bare ruthenium(0001), reaction [C4H9S]* + Ru(acac)3 → acac* + [C4H9S]Ru(acac)2 (Ru(acac)3 = tris(acetylacetonato)ruthenium) at a full inhibitor layer of butanethiol (bound by BuSH → C4H9S* + ½ H2; 5.7 per nm²), less one molecule per cell,, 1.57 nm² surface unit cell | optB88-vdW//r2SCAN+rVV10 (remark: not checked against measurements; a structure isn't fully relaxed; a surface atom is drawn up, over an unknown barrier; from a constrained structure, not a true saddle) | saddle-point energy relative to the isolated reactants 5.03 eV | activation barrier relative to the adsorbed state 6.36 eV
pristine TiN(100), Si2Cl6 adsorbed on a full inhibitor layer of aniline (bound by aniline → C6H6N* + ½ H2; 4.5 per nm²), less one molecule per cell,, 1.78 nm² surface unit cell | r2SCAN+rVV10 (remark: it binds more strongly between the inhibitors) | shortest distance from the molecule's Cl to an inhibitor's H 3.00 angstrom | Si height of the precursor above the pristine layer's top heavy atom 2.8 angstrom | net QTAIM (Bader) charge of the adsorbed species -0.01 e
amorphous Si3N4 with 4.3 NH2 and 4.3 NH per nm², reaction N-H* + Ir(MeCp)(chd) → N-Ir(MeCp)(chd·H)* (Ir(MeCp)(chd) = (1,3-cyclohexadiene)(methylcyclopentadienyl)iridium), 1.16 nm² cell, gas at 10 Pa | transition-state theory on r2SCAN+rVV10 (remark: this method missed its lab check on sticking probabilities; its edge-sharing tetrahedra may be unusually reactive; one patch of a glass that a learned potential made; the saddle may be that of another motion; the slab has a lower form; with estimated vibrations) | base-10 logarithm of the Arrhenius A factor for reaction from the adsorbed precursor state in s⁻¹ at 250 °C 12.0 | log10 of the forward rate constant from the adsorbed state (s⁻¹) at 250 °C -7.8
bare copper(111), reaction Hf(NMe2)4 → C8H23HfN4* + H* (by C-H scission; Hf(NMe2)4 = tetrakis(dimethylamido)hafnium) at a full inhibitor layer of butyltrihydroxysilane (bound by Si(nBu)(OH)3 → SiC4H11O3* + ½ H2; 5.4 per nm²), 1.48 nm² supercell, gas pressure 10 Pa | transition-state theory on r2SCAN+rVV10 (remark: not checked against measurements; a surface atom is drawn up, over an unknown barrier; from a constrained structure, not a true saddle; the final products' energy is unknown; the reference layer relaxed to a lower form; with estimated vibrations) | common logarithm of the net per-site reaction rate in s⁻¹ at 150 °C, competition from other reactions ignored -38.5 | common logarithm of the net per-site reaction rate in s⁻¹ at 250 °C, competition from other reactions ignored -32.2 | common logarithm of the net per-site reaction rate in s⁻¹ at 350 °C, competition from other reactions ignored -27.8
bare cobalt(0001), reaction Mo(NtBu)2(NMe2)2 → Mo(NtBu)2(NMe2)* + NMe2* (Mo(NtBu)2(NMe2)2 = bis(tert-butylimido)bis(dimethylamido)molybdenum), 1.47 nm² surface unit cell | RPBE//r2SCAN+rVV10 (remark: not checked against measurements) | reaction energy from the separated reactants to the adsorbed products 0.32 eV
bare W(110), reaction [C4H9S]* + Hf(NEtMe)4 → NEtMe* + [C4H9S]Hf(NEtMe)3 (Hf(NEtMe)4 = tetrakis(ethylmethylamido)hafnium) at a full inhibitor layer of butanethiol (bound by BuSH → C4H9S* + ½ H2; 6.1 per nm²), less one molecule per cell,, 1.48 nm² cell, gas at 10 Pa | transition-state theory on r2SCAN+rVV10 (remark: not checked against measurements; from a constrained structure, not a true saddle; the reference layer relaxed to a lower form; with estimated vibrations) | base-10 logarithm of the Arrhenius A factor for reaction from the adsorbed precursor state in s⁻¹ at 250 °C 9.4 | log10 of the forward rate constant from the adsorbed state (s⁻¹) at 250 °C -62.6
bare molybdenum(110), reaction MoF6 → MoF4* + F* + F* at a full inhibitor layer of trimethoxy(propyl)silane (bound by Si(nPr)(OMe)3 → SiC5H13O2* + CH2O* + ½ H2; 2.0 per nm²), less one molecule per cell,, 1.54 nm² supercell, gas pressure 10 Pa | transition-state theory on optB88-vdW//r2SCAN+rVV10 (remark: not checked against measurements; an upper limit; its electronic state is in doubt; with estimated vibrations) | common logarithm of the net per-site reaction rate in s⁻¹ at 250 °C, competition from other reactions ignored 4.2 | common logarithm of the net per-site reaction rate in s⁻¹ at 400 °C, competition from other reactions ignored 4.1 | common logarithm of the net per-site reaction rate in s⁻¹ at 550 °C, competition from other reactions ignored 4.1
amorphous SiO2 with 4.1 OH/nm², reaction O-H* + Ru(EtCp)2 → O-Ru(EtCp)* + EtCpH (Ru(EtCp)2 = bis(ethylcyclopentadienyl)ruthenium) at a full inhibitor layer of trimethoxy(phenyl)silane (bound by SiPh(OMe)3 + H* → SiC8H11O2* + CH4O; 2.1 per nm²), less one molecule per cell,, 1.45 nm² supercell, gas pressure 10 Pa | transition-state theory on ωB97M-V//r2SCAN+rVV10 (remark: not checked against measurements; one patch of a glass that a learned potential made; the reference layer relaxed to a lower form; the slab has a lower form; with estimated vibrations) | 250 °C desorption rate constant of the gaseous product, as log10(k/s⁻¹) 3.4
amorphous HfO2 with 6.7 OH/nm², reaction O-H* + LaCp3 → O-La(C5H5)2* + CpH (LaCp3 = tris(cyclopentadienyl)lanthanum) at a full inhibitor layer of (dimethylamino)trimethylsilane (bound by SiMe3(NMe2) + H* → SiC3H9* + C2H7N; 2.5 per nm²), less one molecule per cell,, 1.19 nm² surface unit cell | r2SCAN+rVV10 (remark: one patch of a glass that a learned potential made) | reacting H-C distance at the transition state 1.37 angstrom | reacting La-O distance at the transition state 2.44 angstrom | shortest reacting O–H bond distance in the transition-state structure, of 3 0.96 angstrom | transition-state O···H separation, maximum of 3 reacting pairs 4.08 angstrom | shortest reacting La–C bond distance in the transition-state structure, of 5 2.93 angstrom | transition-state La···C separation, maximum of 5 reacting pairs 3.24 angstrom
Cu2O(100) with 5.6 bridging OH per nm² (a model of copper's native oxide), bis(acetylacetonato)dioxomolybdenum adsorbed, 1.43 nm² cell | transition-state theory on rev-vdW-DF2//r2SCAN+rVV10 (remark: not checked against measurements; crowded by its periodic images) | Arrhenius E_a for molecular desorption at 250 °C 1.06 eV | log10[k_des,mol (s⁻¹)] at 150 °C 8.0 | log10[k_des,mol (s⁻¹)] at 250 °C 10.4 | log10[k_des,mol (s⁻¹)] at 350 °C 12.1
disordered RuO2 on Ru(0001) with an OH density of 3.8 nm⁻² (ruthenium native-oxide model), reaction C3H9OSi* + H2O → C3H10OSi + OH* at a full inhibitor layer of (dimethylamino)trimethylsilane (bound by SiMe3(NMe2) + H* → SiC3H9* + C2H7N; 2.5 per nm²), 1.57 nm² surface unit cell | r2SCAN+rVV10 (remark: one patch of a glass that a learned potential made) | H–O separation at the saddle point for the bond that forms 1.12 angstrom | d_TS(O–H) of the bond cleaved in the reaction 1.36 angstrom | O-Ru interatomic distance at the TS geometry (shorter of two bonds broken in the reaction) 2.15 angstrom | oxygen–ruthenium distance in the transition state for the longer of the two such bonds broken in the reaction 2.89 angstrom | lower limit of the transition-state imaginary frequency 449 cm⁻¹ | zero-point correction to the activation energy measured from the separated reactants 0.03 eV
amorphous WO3 with an OH density of 4.1 nm⁻², as a model of native W oxide, reaction Ru(chd)(CO)3 → C9H7O3Ru* + H* (by C-H scission; Ru(chd)(CO)3 = tricarbonyl(1,3-cyclohexadiene)ruthenium), 1.46 nm² surface unit cell | rev-vdW-DF2//r2SCAN+rVV10 (remark: not checked against measurements; one patch of a glass that a learned potential made; the product isn't quite the equation's) | reaction energy from the separated reactants to the adsorbed products 0.48 eV
amorphous Al2O3 with 7.2 OH/nm², reaction O-H* + MoO2Cl2 → O-MoO2Cl* + HCl at a full inhibitor layer of (dimethylamino)dimethyl(octyl)silane (bound by SiMe2(nOct)(NMe2) + H* → SiC10H23* + C2H7N; 2.7 per nm²), less one molecule per cell,, 1.11 nm² supercell, gas pressure 10 Pa | transition-state theory on rev-vdW-DF2//r2SCAN+rVV10 (remark: not checked against measurements; from a constrained structure, not a true saddle; one patch of a glass that a learned potential made; the slab has a lower form; the top may be a constrained point on the way into the layer; with estimated vibrations) | log10 of the forward rate constant from the adsorbed state (s⁻¹) at 400 °C 8.6 | base-10 logarithm of the reactive sticking coefficient, 400 °C -5.5
distorted bare cubic TaN(100) surface, reaction hexyne → C6H9* + H* (by C-H scission, with the H going to the surface's N; hexyne = 3-hexyne), 1.54 nm² surface unit cell | RPBE//r2SCAN+rVV10 (remark: r2SCAN+rVV10 missed its lab check on barriers; a structure isn't fully relaxed; its electronic state is in doubt; the ideal slab's distortion is peculiar to this cell) | activation barrier relative to the adsorbed state 1.82 eV | saddle-point energy relative to the isolated reactants 0.88 eV
hydroxylated (0001) surface of wurtzite ZnO with 5.6 bridging OH groups per nm², reaction Ru(EtCp)2 → Ru(EtCp)* + EtCp* (Ru(EtCp)2 = bis(ethylcyclopentadienyl)ruthenium) at a full inhibitor layer of butanethiol (bound by BuSH + OH* → C4H9S* + H2O; 5.5 per nm²), 1.44 nm² supercell, gas pressure 10 Pa | transition-state theory on optB88-vdW//r2SCAN+rVV10 (remark: not checked against measurements; from a constrained structure, not a true saddle; the polar slab has an unscreened field; with estimated vibrations) | log10 of the forward rate constant from the adsorbed state (s⁻¹) at 250 °C -84.9
amorphous Si2N2O with 1.7 NH2, 3.4 OH and 3.4 NH per nm², reaction O-[C3H9Si]* + Ru(EtCp)2 → O-Ru(EtCp)* + [C3H9Si]EtCp (Ru(EtCp)2 = bis(ethylcyclopentadienyl)ruthenium) at a full inhibitor layer of (dimethylamino)trimethylsilane (bound by SiMe3(NMe2) + H* → SiC3H9* + C2H7N; 2.5 per nm²), less one molecule per cell,, 1.18 nm² cell | rev-vdW-DF2//r2SCAN+rVV10 (remark: not checked against measurements; a higher saddle may lie on the way; from a constrained structure, not a true saddle; its edge-sharing tetrahedra may be unusually reactive; one patch of a glass that a learned potential made; the slab has a lower form) | saddle-point energy relative to the isolated reactants 3.36 eV | activation barrier relative to the adsorbed state 4.00 eV
4H-SiC(0001) surface with one OH group bonded to each topmost Si, reaction Ru(dmbd)(CO)3 → Ru(dmbd)(CO)2* + CO (Ru(dmbd)(CO)3 = tricarbonyl(2,3-dimethylbutadiene)ruthenium), 0.98 nm² surface unit cell | optB88-vdW//r2SCAN+rVV10 (remark: not checked against measurements; on the hexagonally stacked one of this polytype's two terraces) | reaction energy from the separated reactants to the separated products 0.90 eV
hydroxylated monoclinic ZrO2 (-111) surface with a bridging OH density of 4.5 nm⁻², reaction [C2H5O]* + MoCl5 → Cl* + [C2H5O]MoCl4 at a full inhibitor layer of ethanol (bound by EtOH + OH* → C2H5O* + H2O; 4.5 per nm²), less one molecule per cell,, 1.33 nm² surface unit cell | HSE06-D3(BJ)//r2SCAN+rVV10 (remark: not checked against measurements) | reaction energy from the separated reactants to the separated products -0.89 eV